Simulation summary

Crystal; Space group; System; Method; Remark; Result
Co2Sn3; R-3c; -; PET-OMat-S (machine-learned potential); without LO-TO splitting; highest Γ-point phonon frequency 232 cm⁻¹
ferroelectric perovskite TiCdO3; Pna21; -2.25% biaxial strain in the (010) plane; GGA-PBEsol; -; "longest Ti–neighbour distance in the first coordination sphere 1.988 Å; lattice strain perpendicular to the (010) planes 1.890 %"
Sn3TaTe8; P-3m1; -; r²SCAN+D3(BJ); -; ΔE_f -0.16 eV atom⁻¹
SnCaSrGeSe4; P-1; -; HSE; -; energy relative to the P2/m ordering -22.16 meV atom⁻¹